First-principles data

dehydrated amorphous SiO2 with strained, exposed Si sites and 1.4 free OH/nm², C atom (bonded to 2 H, C and N; one of 3 alike) of intact adsorbed NEt3, coverage 0.69 per nm²; r2SCAN+rVV10 (remark: one small patch, and a learned potential made the glass; the surface is metastable, as it has a lower form); d(C–H): 1.09 angstrom; C-C bond distance: 1.52 angstrom; d(C–N): 1.52 angstrom; height above the topmost non-hydrogen atom of the adsorbate-free surface: 0.6 angstrom